{"compound": "BiLi2TlCl6", "space_group": "R-3", "system": "at 1 GPa", "method": "SCAN0", "calculated lowest direct band-gap energy E_dir [eV]": 5.010}
{"compound": "C6H3I2NSe3", "space_group": "P-1", "system": "+3% uniaxial strain along [010]", "method": "r²SCAN+D3(BJ)", "maximum distance from I to its first-shell neighbors [Å]": 2.107, "average transverse strain [%]": -0.710}
{"compound": "Sr4BiBr5", "space_group": "C2/m", "method": "mBEEF", "effective mass of electrons [m₀]": 0.42}
{"compound": "ordered Cd0.5Zn1.5SnO3", "space_group": "P4mm", "method": "TASK", "remark": "doubtful: the gap is so narrow that the bands may be inverted", "mh* (harmonic average over directions) [m₀]": 0.796}
{"compound": "Ni6FeW", "space_group": "P4/mmm", "system": "at 2.5 GPa", "method": "PET-OMat-S (machine-learned potential)", "V/N [Å3/atom]": 11.4}
{"compound": "MnHg3Se4", "space_group": "P-43m", "system": "no spin", "method": "DFT-HSE06", "remark": "doubtful: it includes the strain energy of another functional's geometry", "E − EFM (FM-initialized reference) [meV per Mn atom]": 4356}
{"compound": "Co3Ru2Mn", "space_group": "C2/m", "method": "HISS", "net magnetization [μB per atom]": 2.00}
{"compound": "ordered Ge0.5Sn0.5MoC", "space_group": "I-4m2", "method": "DFT-HSE06", "calculated band gap Eg [eV]": 0.00}
{"compound": "Mn3P", "space_group": "Cmcm", "system": "-0.8% uniaxial strain along [010]", "method": "DFT-PBEsol", "density of electronic states g(E) within roughly 0.2 eV on either side of the Fermi level [states/eV per atom]": 0.890, "degree of spin polarisation around EF [%]": -20.52, "max. atomic spin moment ms [μB]": 1.748, "energy relative to the unstrained structure [meV atom⁻¹]": 0.743, "uniaxial stress (tension positive) [GPa]": -2.508}
{"compound": "Ca3AsClBr2", "space_group": "P4/mmm", "method": "DFT-HSE06", "enthalpy of formation [eV/atom]": -2.03}
{"compound": "In5B2P5As2", "space_group": "Imm2", "method": "DFT-HSE06", "calculated band gap Eg [eV]": 0.53}
{"compound": "C10H12N2", "space_group": "P2_1/c", "method": "r²SCAN+D3(BJ)", "mh* (harmonic average over directions) [m₀]": 2.243}
{"compound": "TaAg3SSe3", "space_group": "R3m", "system": "+1% biaxial strain in the (11-20) plane", "method": "DFT-r2SCAN", "mh* (harmonic average over directions) [m₀]": 0.707, "energy relative to the unstrained structure [meV atom⁻¹]": 0.634, "mean biaxial stress (tension positive) [GPa]": 0.365}
{"compound": "Mo2CuZnO8", "space_group": "P-1", "system": "at 16 GPa", "method": "DFT-r2SCAN", "max. atomic spin moment ms [μB]": 0.642}
{"compound": "InAl5As3Sb3", "space_group": "P3m1", "method": "MACE-MPA-0 (machine-learned potential)", "V/N [Å3/atom]": 27.5}
{"compound": "ScYLa2O6", "space_group": "P2_1/c", "system": "+0.8% biaxial strain in the (001) plane", "method": "DFT-r2SCAN", "calculated band gap Eg [eV]": 4.72}